Nb$_{3}$Sr$_{2}$Li$_{2}$O$_{10}$ (#139) / r2SCAN meta-GGA / elastic shear modulus: 78 GPa / tensile modulus: 195 GPa
VMoO5 (P4/n) / r2SCAN+U+rVV10 / elastic shear modulus: 37 GPa / tensile modulus: 83 GPa